Computed values

crystal, symmetry, system, functional, result
TaNi2, P6/mmm, on the lattice of MoNi2, DFT-HSE06, average DOS within approximately ±0.2 eV of the Fermi level 0.709 states/eV per atom; near-EF spin polarization -16.81 %; maximum atom-resolved spin moment 0.300 Bohr magnetons
Hf₂ZrS₄Se₂, "P3m1, trigonal", -, optPBE-vdW, E_form -1.63 eV/atom